WMoS<sub>4</sub>, In incorporated on the W sublattice in a sheet, 1 in 6 / PBE (remark: doubtful: the moment doesn't fit the electron count, so bands are partly filled on this k-mesh) / total spin moment per cell: 1.495 μB / maximum site-projected spin moment: 0.194 μB
SnSSe (P3m1), As substituting for S (site 3 of 3), 1 in 12 / PBE+D3(BJ) / total spin moment per cell: 1 μB / maximum site-projected spin moment: 0.152 μB
ReAg<sub>2</sub>Cl<sub>6</sub> (R-3, no. 148), neutral vacancy on the Re sublattice, 36-atom cell / PBE / total spin moment per cell: 5 μB / maximum site-projected spin moment: 1.401 μB
Ge5SiN8 (F-43m), Al substituting for Ge (4-fold site), 1 in 10 / PBEsol (remark: doubtful: the moment doesn't fit the electron count, so bands are partly filled on this k-mesh) / total spin moment per cell: 0.753 μB / maximum site-projected spin moment: 0.066 μB
In<sub>4</sub>Ga<sub>4</sub>SSe<sub>7</sub> (P3m1, no. 156), Zn incorporated on the In sublattice (site 2 of 4), 25% Zn / HSE06 (remark: doubtful) / total spin moment per cell: 0.125 μB / maximum site-projected spin moment: 0.086 μB
HfZrO<sub>4</sub> (HZO) (C2/m, no. 12), Sb incorporated on the Zr sublattice, 16.7% Sb / PBEsol / total spin moment per cell: 1 μB / maximum site-projected spin moment: 0.480 μB
defect chalcopyrite CdGa2Se4 (I-4), neutral Cd vacancy, under +3% of biaxial strain in the (001) plane, 35-atom cell / PBEsol (remark: doubtful: the moment doesn't fit the electron count, so bands are partly filled on this k-mesh) / total spin moment per cell: 1.269 μB / maximum site-projected spin moment: 0.126 μB
GeSi<sub>5</sub>N<sub>8</sub> (I-4, no. 82), neutral vacancy on the Si sublattice (site 2 of 2), 28-atom cell / PBE+D3 / total spin moment per cell: 4 μB / maximum site-projected spin moment: 0.702 μB